Calculated properties

magnesium gadolinium platinum germanide (MgGdPtGe2) (I-4m2, No. 119)
functional: PBEsol
DOS near EF (about ±0.2 eV): 0.275 states/eV per atom
electron spin polarization in an energy window around EF: -25.56 %
Voigt–Reuss–Hill shear modulus: 55.55 GPa
VRH-averaged elastic modulus E: 141.6 GPa
C11: 159.4 GPa
C12: 70.96 GPa

Rb2Ba2BiSb (P-4m2)
functional: PET-MAD-S 1.6 (machine-learned potential)
lowest zone-center optical phonon frequency (negative if imaginary): 27.05 cm⁻¹

intermetallic Pd3AgCu2 (P-3m1, No. 164)
functional: r2SCAN
bulk resistivity at room temperature: 3 micro-ohm cm

Cd6STe5 (C222, No. 21)
functional: PBEsol
cell volume per atom: 32 Å3/atom

magnesium gallium telluride (MgGa2Te4) (P-42m, No. 111)
functional: HSE06
a-axis length: 5.988 angstrom
cell parameter along the c axis: 6.344 angstrom
ρ_calc: 4.922 g/cc
average nearest-neighbour interatomic distance: 2.672 angstrom

Ba2TiOS3 (Immm, No. 71), cell parameters taken from Ba2HfOS3
functional: PBEsol
theoretical band gap: 0.8 eV

silver cadmium vanadium telluride (Ag2CdVTe4) (I-42m, No. 121), under uniaxial strain of -1.5% in the [001] direction, other dimensions fixed
functional: SevenNet-0 (machine-learned potential)
lowest zone-center optical phonon frequency (negative if imaginary): 23.96 cm⁻¹

silver zinc vanadium oxide (AgZnVO4) (I-4, No. 82), ε_biax = -0.8% in the (100) plane
functional: HSE06
cell parameter along the c axis: 8.119 angstrom
ρ_calc: 4.392 g/cc
average nearest-neighbour interatomic distance: 1.834 angstrom
min. Ag–1NN distance: 2.385 angstrom
longest Ag–X distance (X = first-shell neighbor): 2.389 angstrom
strain perpendicular to the (100) plane: 1.007 %